First-principles data

At the LAK on r²SCAN geometries level, a Zn atom (bonded to 3 O; to 4 O without the defect; 2.38 Å from the defect) at interstitial H (charge -1; as a hydroxyl; nearest metals Zn at 2.4 Å, Ga at 2.4 Å, Zn at 2.5 Å, In at 2.7 Å and In at 2.8 Å) in amorphous InGaZnO4 (remark: such values missed their lab check; a learned potential made the glass; metals trap two of the electrons, and in HSE06 such forms are almost never as stable as charge +1) shows a ⁶⁷Zn C_Q of 49.0 MHz.